{"compound": "splitting of CCHCHCHC* into co-products CHCHC* and CHC* on the (100) face of iridium", "method": "optB88-vdW//rev-vdW-DF2", "remark": "the same calculation in rev-vdW-DF2 missed its lab check", "activation barrier from the adsorbed reactant [eV]": 1.20}